DFT results

[r2SCAN] Al₃Sc (L12, Cu3Au structure type), Σ5 (210)[001] symmetric tilt GB, Mg on Sc site, replacing the most tightly squeezed scandium atom, one solute atom for every 1.12 nm² (remark: not checked against measurements): bulk-to-segregation-site energy difference for the solute, substitutional in bulk Al₃Sc as reference (negative = exothermic segregation) = -0.32 eV